{"formula": "amorphous oxide of In and Zn in the atomic ratio 5:1", "case": "In atom (bonded to 5 O and 1 H; to 6 O without the defect; 1.97 Å from the defect) at an O vacancy holding one H (charge -1; as H on metal; the missing O was bonded to 4 In; nearest metals In at 2.0 Å, In at 2.2 Å, In at 2.3 Å, In at 2.4 Å and Zn at 3.3 Å)", "xc": "r²SCAN", "remark": "such values missed their lab check, which had only other elements; a learned potential made the glass; it may ionize in a larger cell; metals trap two of the electrons, and in HSE06 such forms are almost never as stable as charge +1", "¹¹⁵In quadrupolar coupling constant C_Q [MHz]": -107, "quadrupolar asymmetry parameter η_Q": 0.74}
{"formula": "amorphous oxide of In and Ga in the atomic ratio 2:1", "case": "In atom (bonded to 5 O at 2.04 to 2.24 Å), defect-free, quenched sample 3", "xc": "r2SCAN with semicore states", "remark": "such values missed their lab check, which had only other elements; a learned potential made the glass", "¹¹⁵In quadrupolar coupling constant C_Q [MHz]": -177}